At the r2SCAN+rVV10 level, the etch step (*O)3HfF + H2O(g) → (*O)2HfF(OH)···*OH (H2O adding across the Hf-O back bond; Hf in place of the reacting Si atom) on α-cristobalite SiO2(101) at a single-silanol coverage of 4.9 groups/nm² (cell area 1.63 nm²) shows a ΔE_ZPE, adsorbed reactant to TS of -0.13 eV, a ZPE correction to the transition-state energy relative to the separated reactants of -0.02 eV, a ΔZPE_ads (before reaction) of 0.11 eV and a zero-point vibrational energy (ZPVE) contribution to the reaction energy from isolated reactants to product of 0.08 eV.
According to r2SCAN+rVV10, the reaction SiH4(g) + Cl* → SiH3* + HCl(g) (exchange with a surface group; the two bonds swap partners) at a surface Si atom that is rebonded to a step on Cl-covered Si(001)-2×1 with rebonded SB steps (4.73 nm² cell) has a change in activation energy on including ZPE, with the adsorbed state as the initial state of -0.08 eV, a zero-point energy correction to the transition-state energy relative to the separated reactants of -0.03 eV, a ΔE_ZPE of adsorption, prior to reaction of 0.05 eV and a zero-point energy correction to the reaction energy from the separated reactants to the separated products of -0.02 eV.